Computed values

r2SCAN on HSE06 geometries run on corundum (Al2O3), V(Al)-H(i), charge 0, spin 1, about C1 symmetry, nucleus: O with 4 Al at 1.86 to 2.05 Å, 4.7 Å from the atom with the most spin (remark: the ground state is unsure; in a test radical the isotropic part was over 25% off the all-electron value) finished: isotropic ¹⁷O hyperfine coupling a = -17.4 MHz, axial ¹⁷O hyperfine coupling b (A∥ = a + 2b) = -12.4 MHz
DD-PBE0 on HSE06 geometries run on monoclinic HfO2 [P21/c], Mn on Hf's site, charge -2, spin 5/2, about C1 symmetry, nucleus: O with 3 Hf at 2.10 to 2.19 Å and 1 Mn at 2.22 Å, 2.22 Å from the atom with the most spin, mean of 2 alike finished: isotropic ¹⁷O hyperfine coupling a = -6.19 MHz, axial ¹⁷O hyperfine coupling b (A∥ = a + 2b) = -0.97 MHz, quadrupole coupling eQVzz/h of ¹⁷O = -0.64 MHz, net spin on the atom (in its Voronoi cell) = 0.037 electrons
r2SCAN on HSE06 geometries run on alpha-quartz SiO2 [P3221], B on Si's site next to interstitial Cu, charge +1, spin 1/2, about C1 symmetry, nucleus: O with 2 Si at 1.68 to 1.69 Å and 1 Cu at 1.93 Å, 1.93 Å from the atom with the most spin (remark: in a test radical the isotropic part was over 25% off the all-electron value) finished: isotropic ¹⁷O hyperfine coupling a = -16.5 MHz, axial ¹⁷O hyperfine coupling b (A∥ = a + 2b) = -7.37 MHz
DD-PBE0 on HSE06 geometries run on wurtzite ZnO, Ru(Zn), charge +3, spin 1/2, about Cs symmetry, nucleus: O with 4 Zn at 1.93 to 1.99 Å, 3.95 Å from the atom with the most spin, mean of 2 alike finished: isotropic ¹⁷O hyperfine coupling a = -2.90 MHz, axial ¹⁷O hyperfine coupling b (A∥ = a + 2b) = -1.29 MHz, quadrupole coupling eQVzz/h of ¹⁷O = 0.40 MHz, net spin on the atom (in its Voronoi cell) = 0.006 electrons
DD-PBE0 on HSE06 geometries run on beta-Ga2O3, N(i), charge +1, spin 1, about Cs symmetry, nucleus: O with 4 Ga at 1.89 to 2.10 Å, 2.81 Å from the atom with the most spin, mean of 2 alike finished: isotropic ¹⁷O hyperfine coupling a = -5.02 MHz, axial ¹⁷O hyperfine coupling b (A∥ = a + 2b) = -2.29 MHz, quadrupole coupling eQVzz/h of ¹⁷O = -2.66 MHz, net spin on the atom (in its Voronoi cell) = 0.025 electrons
hybrid DFT (HSE06) run on anatase TiO2 [I41/amd], N on O's site, charge +2, spin 1/2, about Cs symmetry, nucleus: O with 1 N at 1.37 Å and 2 Ti at 1.96 to 2.09 Å, 1.37 Å from the atom with the most spin (remark: this charge is never the stable one) finished: isotropic ¹⁷O hyperfine coupling a = -30.4 MHz, axial ¹⁷O hyperfine coupling b (A∥ = a + 2b) = -47.7 MHz, quadrupole coupling eQVzz/h of ¹⁷O = -10.0 MHz, field-gradient asymmetry η = 0.13, net spin on the atom (in its Voronoi cell) = 0.260 electrons, net s spin on the atom (in its PAW sphere) = 0.005 electrons
r2SCAN on HSE06 geometries run on monoclinic ZrO2 [P21/c], C on O's site next to interstitial H, charge 0, spin 1/2, on the O site with 3 Zr at a mean 2.09 Å, about C1 symmetry, nucleus: O with 4 Zr at 2.14 to 2.27 Å, 2.63 Å from the atom with the most spin (remark: this charge is never the stable one; in a test radical the isotropic part was over 25% off the all-electron value) finished: isotropic ¹⁷O hyperfine coupling a = -9.39 MHz, axial ¹⁷O hyperfine coupling b (A∥ = a + 2b) = -4.50 MHz